First-principles data

| compound | space group | method | lowest q = 0 optical phonon frequency ν_opt (minus sign if imaginary) [1/cm] |
|---|---|---|---|
| CoAl3 | R-3m | EAM (force field) | 114.4 |
| CuGaSeTe | Cc | MACE-MPA-0 (machine-learned potential) | 60.99 |
| TaMo2 | Cmcm | EAM (force field) | 94.97 |
| ZnGeN2 | R3m | PBE | 120.0 |
| ordered Sc0.6In0.4N | C2/m | r²SCAN | 117.5 |
| Ta2VCN2 | Amm2 | MACE-MPA-0 (machine-learned potential) | 53.60 |
| HfPtS2Se2 | Pm | rev-vdW-DF2 | 74.05 |
| TaMoC2 | P-6m2 | PBEsol | 160.2 |
| InAlS3 | R3c | PET-OMat-S (machine-learned potential) | 82.68 |
| HfSiC2 | P63mc | PET-OMat-S (machine-learned potential) | 35.21 |
| ordered Mg0.5Cd0.25Zn0.25O | P3m1 | PBE | 53.25 |
| IrPd2NiGe2 | P21/m | PBE | 64.72 |
| Cu2NiSn | P21/m | SevenNet-0 (machine-learned potential) | 67.64 |
| CrFeTe2 | Imm2 | PET-OMat-S (machine-learned potential) | 72.45 |
| ordered Cd0.5Zn0.5Br2 | C2/m | PBE+D3(BJ) | 52.37 |
| CoCu3 | Fm-3m | PET-OMat-S (machine-learned potential) | 180.5 |
| YScInN3 | I4mm | PBEsol | 108.2 |
| TaSiC2 | P3m1 | PBE | 143.0 |
| FeW3 | Fm-3m | EAM (force field) | 188.9 |
| Y3Ag2 | P4/mbm | MACE-MPA-0 (machine-learned potential) | 31.41 |
| Co3Pd | Imm2 | MACE-MPA-0 (machine-learned potential) | 100.2 |
| In3PAs2 | C2 | SevenNet-l3i5+D3(BJ) (machine-learned potential) | 52.98 |
| TaWGe2Si2 | C2/m | PBE | 129.8 |
| ordered In0.5Ga0.5Se | P63mc | PBE+D3(BJ) | 18.89 |